Computed values

## Na6BiF12 (space group P-1)
r²SCAN results
energy of formation: -2.5 eV/atom

## tetragonal VPd4Cu3 (space group P4/mmm)
r²SCAN results
energy of formation: -0.2 eV/atom

## orthorhombic CrAl2 (space group Cmcm)
r²SCAN results
energy of formation: -0.1 eV/atom

## monoclinic Sm2TmIn3Te6 (space group C2/m)
r2SCAN+rVV10 results
energy of formation: -1.1 eV/atom

## monoclinic CsY5S8 (space group C2/m)
r2SCAN+rVV10 results
energy of formation: -2.3 eV/atom

## monoclinic Cu2SeCl2 (space group C2/c)
r²SCAN results
energy of formation: -0.5 eV/atom

## C4H2F2N2O3 (space group P212121)
r2SCAN+rVV10 results
energy of formation: -0.9 eV/atom

## orthorhombic Sr3Pt2Al2 (space group Pbcm)
r²SCAN results
energy of formation: -0.8 eV/atom

## tetragonal Pd6Al2Ge (space group P42/mnm)
r²SCAN results
energy of formation: -0.6 eV/atom

## orthorhombic TiTaCo (space group Fmmm)
r²SCAN results
energy of formation: -0.2 eV/atom

## rhombohedral Sr2NF (strontium nitride fluoride) (space group R-3m)
r²SCAN results
energy of formation: -2.1 eV/atom

## monoclinic CrAsF (space group Pc)
r2SCAN+rVV10 results
energy of formation: -1.2 eV/atom

## orthorhombic BaMgH3F (space group Cmcm)
r²SCAN results
energy of formation: -1.4 eV/atom

## hexagonal Sc3FeIn3Ge2 (space group P-62m)
r²SCAN results
energy of formation: -0.5 eV/atom

## Co3Ni2 (space group R-3m)
r²SCAN results
energy of formation: 0.0 eV/atom

## tetragonal LaNpO2Cl2 (space group P4mm)
r²SCAN results
energy of formation: -3.3 eV/atom

## orthorhombic BaZr2F11 (space group Ibam)
r²SCAN results
energy of formation: -3.7 eV/atom

## MgPd8 (space group I4/mmm)
r²SCAN results
energy of formation: -0.2 eV/atom

## trigonal SrEuAu2P2 (space group P-3m1)
r²SCAN results
energy of formation: -1.1 eV/atom

## orthorhombic Sr2Ag3Zn (space group Fmmm)
r²SCAN results
energy of formation: -0.3 eV/atom

## La2In3SnTe6 (space group C2/m)
r2SCAN+rVV10 results
energy of formation: -0.9 eV/atom

## Cs2MnZrSe4 (space group Fddd)
r2SCAN+rVV10 results
energy of formation: -1.4 eV/atom

## monoclinic Ca2SiS4 (calcium thiosilicate) (space group P21)
r²SCAN results
energy of formation: -1.7 eV/atom

## cubic Y4SbTe3 (space group Pm-3m)
r2SCAN+rVV10 results
energy of formation: -1.5 eV/atom

## rhombohedral Ca8AsP3I4 (space group R-3m)
r2SCAN+rVV10 results
energy of formation: -1.6 eV/atom

## cubic LaAg4Sn (space group F-43m)
r²SCAN results
energy of formation: -0.2 eV/atom

## triclinic C14H10BrMnN2O3S (space group P-1)
r2SCAN+rVV10 results
energy of formation: -0.2 eV/atom

## Sc4Mg5Zr4 (space group I4/m)
r²SCAN results
energy of formation: 0.0 eV/atom

## Ta2Rh2GaSb (space group I-42d)
r²SCAN results
energy of formation: -0.6 eV/atom

## tetragonal RhAu3Zn4 (space group P4/mmm)
r²SCAN results
energy of formation: -0.3 eV/atom

## CsK2TeF (space group P4/mmm)
r2SCAN+rVV10 results
energy of formation: -1.9 eV/atom

## orthorhombic LaMn6Ge6 (space group Amm2)
r²SCAN results
energy of formation: -0.2 eV/atom